Computed values

| compound | space group | theory | result |
|---|---|---|---|
| lanthanum gold zinc silicide (La2AuZnSi2) | P-6m2, No. 187 | PET-OMAD-S (machine-learned potential) | wavenumber of the lowest-lying optical phonon at the Brillouin zone centre (negative if imaginary) 51.49 cm-1 |
| Li2Sc2Se3Te | C2 | GGA-PBEsol | bulk modulus K 30 GPa |
| yttrium gold arsenide (YAu2As2) | P-3m1, No. 164 | GGA-PBEsol | average volume per atom 21 Å³ per atom |
| yttrium oxide (Y6O) | P-31m, No. 162 | r²SCAN | electronic DOS in a window of about ±0.2 eV centered on the Fermi energy 1.380 states/eV per atom |